First-principles data

Ba3SrS4 (Pm-3m); PET-OMAD-S (machine-learned potential); energy of mixing from SrS and BaS in the Fm-3m structure: 23.70 meV/atom